DFT results

Formula & Space group & System & Method & Workfunction [eV] \\
\hline
trigonal La₃As₂S(112̄0) surface & #164 & film 12.8 angstroms in thickness & optPBE-vdW & 3.1 \\
orthorhombic Ti₂NbGe₆(001) surface & #21 & film 13.5 angstroms in thickness & DFT (PBEsol) & 4.1 \\
tetragonal RhPdBi₄(101) surface & #123 & film 3.9 angstroms in thickness & DFT-LDA & 4.3 \\
trigonal Ni₂In₃(112̄0) surface & #164 & film 6.5 angstroms in thickness & DFT (r2SCAN) & 4.4 \\
tetragonal V₃Mo₂Rh(101) surface & #123 & film 8.6 angstroms in thickness & DFT (PBEsol) & 3.8 \\
RuCoCu2Al6 & P3m1 & (11-20) surface, 8.2 Å film & BLYP & 4.2 \\
SrCa2Zn2 & I4/mmm & (100) surface, 4.9 Å film & DFT (PBEsol) & 2.3 \\
CrAl2 & I41/amd & (001) surface, 11.5 Å film & DFT (r2SCAN) & 4.6 \\
orthorhombic MgY₃Pd₂CuAl₂(010) surface & #38 & film 18.5 angstroms in thickness & vdW-DF-C09 & 2.6 \\
RuRh3 & P63/mmc & (0001) surface, 8.6 Å film & DFT-LDA & 5.6 \\
trigonal HfZrCN(112̄0) surface & #156 & film 4.8 angstroms in thickness & DFT (r2SCAN) & 3.4 \\
orthorhombic WSi₂C₃(100) surface & #44 & film 4.6 angstroms in thickness & EV93 & 4.2 \\
Li2HgHF6 & C2/m & (100) surface, 8.4 Å film & DFT (r2SCAN) & 7.9 \\
MgScRhZn & F-43m & (110) surface, 11.3 Å film & BEEF-vdW & 4.0 \\
Cr4Al & - & (110) film, about 9 Å thick ({310} on the underlying cubic axes) & SOGGA & 3.9 \\
tetragonal MgIn₄Ga₄(001) surface & #139 & film 9.4 angstroms in thickness & hybrid DFT (HSE06) & 3.9 \\